First-principles data

compound, symmetry, functional, atomic volume [Å^3/atom]
triclinic C18H32N8O6PtS4, #2, r2SCAN+rVV10, 10